Calculated properties

| crystal | theory | remark | heat of reaction at 298 K (ΔH) [eV] |
|---|---|---|---|
| reaction MoCp2Cl2(g) + SiH4(g) → Mo(s) + 2 CpH(g) + SiCl2(g) + H2(g) | ωB97M-V with measured sublimation enthalpies | this method missed its lab check | 0.30 |
| the reaction WBr5(g) + 5/2 CH3OH(g) → W(s) + 5/2 HCHO(g) + 5 HBr(g) | ωB97M-V with measured sublimation enthalpies | this method missed its lab check | 2.31 |